| crystal | case | method | strongest force attracting the Al(NH$_2$) species back towards the surface [eV/Å] | Δz of Al(NH$_2$) at F$_{max}$ [Å] | outgoing polar angle θ$_{out}$ of Al(NH$_2$) at the point of escape [°] | lateral kinetic energy of Al(NH$_2$) as it clears the surface [eV] | KE_rot + KE_vib of Al(NH$_2$) as it clears the surface [eV] | substrate kinetic energy as Al(NH$_2$) escapes from the surface [eV] |
|---|---|---|---|---|---|---|---|---|
| AlN(10-10), with one NH2 on each top Al and one H on each top N | recoil ejection of Al(NH2) from the surface, kick along the outward normal to the group Al(NH2) as a whole, which has 3 Al-N bonds to the surface and whose Al lies 2.49 Å below the highest atom, 0.93 nm² cell at 0 K, one trajectory after a recoil of 17.25 eV | r2SCAN molecular dynamics | 6.46 | 1.04 | 25 | 0.46 | 0.20 | 3.06 |